DFT results

When an O atom (of a hydroxyl; neighbours In at 2.19 Å (which has 6 O), In at 2.20 Å (6 O); H at 0.965 Å; 0.97 Å from the defect) at interstitial H (charge +1; as a hydroxyl; nearest metals In at 2.7 Å, In at 2.7 Å, Ga at 2.9 Å, In at 3.6 Å and Ga at 4.0 Å) in low-density a-InGaZnO₄ (ρ = 5.53 g/cm³) is calculated with HSE06 on r2SCAN geometries (remark: such values missed their lab check; a learned potential made the glass; the sign means little, as η is near 1), the NQCC C_Q for ¹⁷O is -6.33 MHz and the asymmetry parameter of the nuclear quadrupole interaction is 0.90.